{"compound": "boron-doped Si₃Ge (P-4m2) containing 2.5×10²⁰ cm⁻³ of substitutional B_Si (0.694% of that sublattice)", "system": "ordered alloy, periodic array of neutral dopants, site beside 4 Si, at the undoped r2SCAN lattice, site symmetry -42m, no spin-orbit coupling", "method": "TASK on r2SCAN geometries", "remark": "not checked against measurements; another form is close in energy, and other methods may prefer it", "ratio of free-hole concentration to dopant concentration": 1}
{"compound": "2H-MoS₂ (P63/mmc) with a substitutional As_S density of 3.7×10²⁰ cm⁻³ (1% of the S sublattice)", "system": "bulk layered crystal, periodic array of neutral dopants, at the undoped r2SCAN+rVV10 lattice, no spin-orbit coupling", "method": "TASK on r2SCAN+rVV10 geometries", "remark": "not checked against measurements", "ratio of free-hole concentration to dopant concentration": 1}
{"compound": "heavily boron-doped 4H-SiC (P6_3mc) with 1.56% silicon-site substitution (7.6×10²⁰ cm⁻³)", "system": "periodic array of neutral dopants, site beside 4 C (hexagonal), at the undoped r2SCAN lattice, site symmetry 3m, no spin-orbit coupling", "method": "TASK on r2SCAN geometries", "remark": "not checked against measurements; another form is close in energy, and other methods may prefer it", "ratio of free-hole concentration to dopant concentration": 1}
{"compound": "Si (Fd-3m) substitutionally doped with 1.5×10²¹ cm⁻³ In (3.12 at.%)", "system": "periodic array of neutral dopants, at the undoped r2SCAN lattice, no spin-orbit coupling", "method": "TASK on r2SCAN geometries", "remark": "not checked against measurements", "ratio of free-hole concentration to dopant concentration": 1}
{"compound": "2H-MoS2 (P63/mmc) with P on 1% of the S sites (3.7×10²⁰ cm⁻³)", "system": "bulk layered crystal, periodic array of neutral dopants, at the undoped r2SCAN+rVV10 lattice, no spin-orbit coupling", "method": "r2SCAN on r2SCAN+rVV10 geometries", "remark": "not checked against measurements", "ratio of free-hole concentration to dopant concentration": 1}
{"compound": "InAs (F-43m) with 6.25% of the In atoms replaced by Cd (1.1×10²¹ cm⁻³)", "system": "periodic array of neutral dopants, at the undoped r2SCAN+rVV10 lattice, no spin-orbit coupling", "method": "LAK on r2SCAN geometries", "remark": "not checked against measurements", "ratio of free-hole concentration to dopant concentration": 1}
{"compound": "C-doped GaAs (F-43m, 3.4×10²⁰ cm⁻³, 1.56% of As sites substituted)", "system": "periodic array of neutral dopants, at the undoped r2SCAN lattice, no spin-orbit coupling", "method": "r2SCAN meta-GGA", "remark": "not checked against measurements", "ratio of free-hole concentration to dopant concentration": 1}
{"compound": "Si (Fd-3m) with B on 1.85% of the Si sites (9.2×10²⁰ cm⁻³)", "system": "periodic array of neutral dopants, at the undoped r2SCAN lattice, no spin-orbit coupling", "method": "HSE06 on r2SCAN geometries", "remark": "not checked against measurements", "ratio of free-hole concentration to dopant concentration": 1, "calculated band gap E_g of the undoped host [eV]": 1.149}